[DFT (r2SCAN)] santarosaite (B₂CuO₄): ΔH_f = -2.09 eV/atom